Ti3Sb2S8 (R-3m) by HSE06+D3 => E_f -1.01 eV atom⁻¹
ZrNb3Cr2Mn6 (Cm), (11-2) surface by r²SCAN => specific surface energy 2.48 J/m²
MnFe5 (P63mc), (21-30) surface by r²SCAN => specific surface energy 1.93 J/m²
LiVTe2(1 1 0) slab (C2/m) by r²SCAN => workfunction 5.09 eV
NiFe10O16 (C2221) by r2SCAN+U => average volume per atom 10.8 Å3/atom
Cu5V2O10 (P-3m1) by r2SCAN+U (remark: the magnetic order is undecided) => maximum local moment m_max 0.71 Bohr magnetons, J_s 0.00 T, energy by which FM order is favored over the best competing order -17 meV per magnetic atom
Mg2NiRh5B2 (P4/mbm), double counting: fixed, bands: r2scan, kelvin: 600 by r2SCAN+DMFT at 600 K with a fixed double counting => magnetic-ion contribution to the states at the poorer edge of the DMFT gap (0 if there is no gap or a wide band sets it) 0.00 %
La2MoO6 (P-3), (11-21) surface by r²SCAN => specific surface energy 0.80 J/m²
FeNi2 (Cmmm) by r²SCAN => shear modulus 89 GPa, Young's modulus E 232 GPa
Mn2TiO6 (P21) by r2SCAN+U => mass per unit volume 4.77 g/cc, E_compound − E_competing phases 12 meV/atom
Sn2O4Se (P-3m1) by r2SCAN+rVV10 => E_f -1.29 eV atom⁻¹
terbium(III) hydride (P-3c1) by r²SCAN => average volume per atom 9.7 Å3/atom
SnMoO4 (P213) by r2SCAN+rVV10 => E_f -1.92 eV atom⁻¹
VMoAlGe3 (C2), double counting: fixed, bands: pbesol, kelvin: 600 by PBEsol+DMFT at 600 K with a fixed double counting => magnetic-ion contribution to the states at the poorer edge of the DMFT gap (0 if there is no gap or a wide band sets it) 0.00 %
Nb4P3N (Imm2) by r2SCAN+rVV10 => mass per unit volume 6.83 g/cc, E_compound − E_competing phases 117 meV/atom, atomization energy per atom 6.40 eV atom⁻¹, density of states at the Fermi energy 0.46 per eV per atom
Sr3Al3N5 (P-1) by derived from DFT (r2SCAN) => starting DFT (r2SCAN) gap for G0W0 2.74 eV